Calculated properties

We ran DD-r2SCAN + one-dimensional multiphonon theory with HSE06 coupling on interstitial W in baddeleyite-type hafnium oxide (net spin moment: 1 μB for charge +1, 0 μB for charge 0) (remark: the spin is unsure; other routes probably dominate; such values missed their lab check badly, and real capture can be far faster) and found that its direct multiphonon electron capture cross-section at 300 K, charge state +1 is 5.7e-16 cm².

We ran HISS + one-dimensional multiphonon theory with HSE06 coupling on a Fe-on-Ti substitution in rutile (titanium dioxide) (net spin moment: 4 μB for charge 0, 5 μB for charge -1) (remark: a lower electronic state was found; depends on the cell's size; such values missed their lab check badly, and real capture can be far faster) and found that its direct multiphonon electron capture cross-section at 300 K, charge state 0 is 3.4e-23 cm².

We ran HISS + one-dimensional multiphonon theory with HSE06 coupling on As on Al's site in alpha-Al2O3 [R-3c] (net spin 0 μB at charge -2 and 1 μB at charge -3) (remark: one charge is never the lowest (negative U); the carrier changes its orbital on the way; such values missed their lab check badly, and real capture can be far faster) and found that its direct multiphonon electron capture cross-section at 300 K, charge state -2 is 6.6e-22 cm².

When F on O's site in α-quartz GeO2 [P3121] (net spin 1 μB at charge 0 and 0 μB at charge -1, in a metastable form at charge 0) is calculated with r2SCAN + one-dimensional multiphonon theory with HSE06 coupling (remark: one charge is never the lowest (negative U); it has rearranged away from the named sites; one vibration describes it poorly; such values missed their lab check badly, and real capture can be far faster), the direct multiphonon electron capture cross-section at 300 K, charge state 0 is 1.8e-16 cm².